compound & space group & case & method & remark & overall reaction energy, normalised to the number of atoms removed [eV] \\
\hline
InF₃ in its bulk form & R-3c & etch reaction InF3(s) + PEt3(g) → InF3(PEt3)(g) & HSE06-D3(BJ)//r²SCAN+rVV10 & only r2SCAN+rVV10 has a lab check's verdict & 1.41 \\